DFT results

## [Co(C5H7O2)(H2O)4]²⁺ dissolved in water, octahedral, singlet, ligand bound by 2 carbonyl O; ligand, in any protonation state: acetylacetonate
B3LYP-D4/C-PCM with no outer waters results
interatomic distance between Co and the ligand's carbonyl O: 1.850 Å
shortest Co–O(water) distance: 1.928 Å
d_max(Co–OH2): 1.959 Å